First-principles data

Task: estimate the harmonic transition-state theory on r²SCAN+rVV10//rev-vdW-DF2 result for Ni(CH₂CHCH₂)₂* ⟶ Ni(CH₂CHCH₂)* + CH₂CHCH₂* on Al/Ni-terminated NiAl(110) with a C₂H₅ areal density of 5.3 per nm² (0.94 nm² surface supercell) (remark: the same calculation in rev-vdW-DF2 missed its lab check on clean surfaces' barriers; the layer has a lower arrangement that the search missed; the layer rearranges into a higher form than its reference, and a lower one may exist; may be too fast, as any rise to the separated fragments isn't counted).
Answer: log10(k_f/s⁻¹) at 200 °C -5.8, log10(k_f/s⁻¹) at 300 °C -2.7, log10(k_f/s⁻¹) at 400 °C -0.5 and decadic logarithm of the reactive sticking coefficient at 300 °C in the absence of blocking by the layer -14.1

Task: estimate the r²SCAN on r²SCAN+rVV10 geometries result for an N atom (bonded to N and O) of intact adsorbed N2O on bare (001) surface of monoclinic HfO₂ (at a coverage of 0.95/nm²) (remark: the surface is metastable, as it has a lower form; less sure, as electrons probably drifted into a level that the hole pulls down).
Answer: atoms-in-molecules (AIM) charge on N with the core vacancy present and its charge counted -0.14 e and extra electrons in the adsorbate's Bader volumes with the core hole relative to the ground state (overestimate of charge transfer) 0.51